First-principles data

r2SCAN+rVV10 run on Cl7IrK3 (Cm) finished: E(VB) − E(VB−1) in the spin channel of the valence-band maximum = 0.13 eV
r2SCAN run on L12 Pt3V, neutral vacancy on the platinum sublattice (v_Pt), Pt-rich (remark: ends as V on Pt's site, 4.8 Å from a vacancy of V) finished: E_form = 1.60 eV
r2SCAN run on AuGe2 (Pnnm), 197Au Mössbauer spectrum finished: quadrupole splitting ΔEQ of Au = 2.27 mm/s, principal component of the electric field gradient at the gold site = 20.4 ×10²¹ V/m², EFG asymmetry (Au) = 0.56
r2SCAN + SOC run on Pd3Ag (Cmmm) finished: magnetic anisotropy energy density = 0.026 MJ/m³, magnetic anisotropy ΔE = 0.0034 meV per magnetic atom
r2SCAN run on Hf2V3Ir (R-3m), 193Ir Mössbauer spectrum finished: quadrupole splitting ΔEQ of Ir = -0.71 mm/s, principal component of the electric field gradient at the iridium site = -4.64 ×10²¹ V/m², EFG asymmetry (Ir) = 0.00
r2SCAN + SOC run on Ba3Sc2S6 (I4/mmm) finished: intrinsic thermopower at 600 K = 229 uV/K
r2SCAN run on MgIrB4 (Pbam), 193Ir Mössbauer spectrum finished: quadrupole splitting ΔEQ of Ir = 1.33 mm/s, principal component of the electric field gradient at the iridium site = 8.46 ×10²¹ V/m², EFG asymmetry (Ir) = 0.35
r2SCAN run on Ga2La5Pt (Pbam) finished: principal component of the electric field gradient at the platinum site = 16.9 ×10²¹ V/m², EFG asymmetry (Pt) = 0.74
r2SCAN+rVV10 run on Br4Gd4Os (C2/c) finished: principal component of the electric field gradient at the osmium site = 13.5 ×10²¹ V/m², EFG asymmetry (Os) = 0.12, magnitude of e²qQ/h at the Os site = 281 MHz, highest pure quadrupole resonance frequency of osmium = 141 MHz
r2SCAN with HSE06 band edges run on OS2Y2 (P21/c), oxygen-on-sulfur antisite defect (O_S), site 4e at 0.18 0.63 0.58, in the growth that favours it most finished: defect formation energy at the valence band maximum (q = +1) = 1.05 eV, defect formation energy at the valence band maximum (q = 0) = 1.37 eV
r2SCAN + SOC run on Ba4O15Sn5Sr (P4/mmm) finished: Seebeck tensor component Scc at 900 K without doping = -845 uV/K
r2SCAN run on Ba7Au4Zn (Cm) finished: principal component of the electric field gradient at the zinc site = -2.32 ×10²¹ V/m², EFG asymmetry (Zn) = 0.74, magnitude of e²qQ/h at the Zn site = 6.84 MHz, highest pure quadrupole resonance frequency of zinc = 1.89 MHz
r2SCAN run on Sc0.25Cr0.75N (Fm-3m), substitutionally disordered alloy finished: total spin moment per atom = 0.00 Bohr magnetons per atom
r2SCAN run on AsIrSe (Pca21) finished: principal component of the electric field gradient at the iridium site = -6.01 ×10²¹ V/m², EFG asymmetry (Ir) = 0.22, magnitude of e²qQ/h at the Ir site = 119 MHz, highest pure quadrupole resonance frequency of iridium = 59.8 MHz
r2SCAN+rVV10 with HSE06 band edges run on orthorhombic BiInO3(100)/orthorhombic KO(110) finished: band offset CBM(film) − CBM(substrate) = -1.37 eV
r2SCAN run on BaHfAu2Ga2 (P-6m2) finished: magnitude of e²qQ/h at the Hf site = 449 MHz, highest pure quadrupole resonance frequency of hafnium = 96.2 MHz, principal component of the electric field gradient at the gold site = 35.0 ×10²¹ V/m², EFG asymmetry (Au) = 0.00, magnitude of e²qQ/h at the Au site = 463 MHz, highest pure quadrupole resonance frequency of gold = 232 MHz
r2SCAN run on Ni6IrPt (P4/mmm) finished: principal component of the electric field gradient at the iridium site = -1.36 ×10²¹ V/m², EFG asymmetry (Ir) = 0.00, magnitude of e²qQ/h at the Ir site = 26.8 MHz, highest pure quadrupole resonance frequency of iridium = 13.4 MHz, principal component of the electric field gradient at the platinum site = 0.83 ×10²¹ V/m², EFG asymmetry (Pt) = 0.00
r2SCAN run on AuP2Y (P4/nmm) finished: principal component of the electric field gradient at the gold site = 7.84 ×10²¹ V/m², EFG asymmetry (Au) = 0.00, magnitude of e²qQ/h at the Au site = 104 MHz, highest pure quadrupole resonance frequency of gold = 51.8 MHz
r2SCAN run on Ba2IrO6Th (Fm-3m) finished: N(EF) including spin-orbit coupling = 0.10 per eV per atom
r2SCAN run on In2MnTi6 (P-62m) finished: mean spins by Hirshfeld partitioning (Mn) = 2.27 μB
r2SCAN+rVV10 shifted to the HSE06 gap run on Rb2CuPuBr6 (C2/m) finished: index of refraction at 589 nm approximately perpendicular to the bc-plane = 1.80, real part of the refractive index for E ∥ b at 589 nm = 1.81, refractive index at 589 nm at 9° to the c axis = 1.88
r2SCAN+rVV10 run on MgPaSe4Tl2 (P2/m) finished: principal component of the electric field gradient at the magnesium site = 0.36 ×10²¹ V/m², EFG asymmetry (Mg) = 0.84, magnitude of e²qQ/h at the Mg site = 1.72 MHz, highest pure quadrupole resonance frequency of magnesium = 0.468 MHz
r2SCAN+rVV10 run on SrLaAuSeS2 (Cmcm), 197Au Mössbauer spectrum finished: quadrupole splitting ΔEQ of Au = 1.60 mm/s, principal component of the electric field gradient at the gold site = 13.5 ×10²¹ V/m², EFG asymmetry (Au) = 0.87
r2SCAN+rVV10 run on cubic TaN(100)/cubic Sc4C3(100) finished: interface dipole potential = -0.17 eV
r2SCAN run on CeHgLaO2 (I4mm) finished: principal component of the electric field gradient at the lanthanum site = 3.10 ×10²¹ V/m², magnitude of e²qQ/h at the La site = 15.5 MHz, highest pure quadrupole resonance frequency of lanthanum = 3.31 MHz, principal component of the electric field gradient at the mercury site = 40.7 ×10²¹ V/m², EFG asymmetry (Hg) = 0.00
r2SCAN + SOC run on MnRh4Zn2Zr (P4/mmm) finished: magnetic anisotropy energy density = 0.70 MJ/m³, magnetic anisotropy ΔE = 0.50 meV per magnetic atom
r2SCAN+rVV10 and r2SCAN run on AlBaInTe4 (P4/nbm) finished: hole polaron effective mass = 1.2 m_e
r2SCAN + SOC run on Fe2TiZn (P4/mmm) finished: magnetic anisotropy ΔE = 0.27 meV per magnetic atom, anisotropy field = 6.6 T
r2SCAN+rVV10 run on Cl6KNaOs (P312), osmium-189 Mössbauer spectra finished: quadrupole coupling eQV_zz at the Os site = -25.75 mm/s, principal component of the electric field gradient at the osmium site = -36.2 ×10²¹ V/m², EFG asymmetry (Os) = 0.83
r2SCAN with HSE06 band edges run on BaMg(CO3)2 (R-3c), V on Mg's site finished: (0/−) defect level above the top of the valence band = 5.58 eV, (0/−) defect level below the bottom of the conduction band = 0.70 eV, (−/2−) defect level above the top of the valence band = 5.89 eV, (−/2−) defect level below the bottom of the conduction band = 0.39 eV
r2SCAN run on Ag6F8Hg (R-3) finished: principal component of the electric field gradient at the mercury site = 7.46 ×10²¹ V/m², EFG asymmetry (Hg) = 0.00, magnitude of e²qQ/h at the Hg site = 69.8 MHz, highest pure quadrupole resonance frequency of mercury = 34.9 MHz
r2SCAN run on GaInSr6 (I4/mmm) finished: principal component of the electric field gradient at the indium site = -3.52 ×10²¹ V/m², EFG asymmetry (In) = 0.00, magnitude of e²qQ/h at the In site = 65.7 MHz, highest pure quadrupole resonance frequency of indium = 10.9 MHz